Compound & System & Functional & Remark & Result \\
\hline
α-cristobalite SiO2(101) with 4.9 single silanols per nm² & reaction O-Sc(C5H5)2* + H2O → O-Sc(C5H5)(OH)* + CpH (co-reactant's ligand exchange; following O-H* + ScCp3 → O-Sc(C5H5)2* + CpH; the grafted Sc is bonded to one O and one OH of the surface), 1.63 nm² cell & HSE06-D3(BJ)//r²SCAN+rVV10 & r2SCAN+rVV10 missed its lab check on barriers; the path ends above the lowest product, and the step's own rise may be far lower & overall E$_a$ (max. rise from any state to a later state, incl. desorption) 1.37 eV \\
fluorinated (0001)-oriented alpha-phase Al$_2$O$_3$, fluorine areal density 15.3×10¹⁴ cm⁻² & ligand transfer F* + Al(C2H5)3 → C2H5* + AlF(C2H5)2, which hands C2H5 to a top Al atom (originally bonded to 3 O and 3 F), 1.37 nm² surface cell & rev-vdW-DF2//r²SCAN+rVV10 & r2SCAN+rVV10 missed its lab check on barriers; a surface atom is also pulled from its site; the product has a lower form & overall activation barrier including product desorption (maximum energy increase from any state to a subsequent one) 2.23 eV \\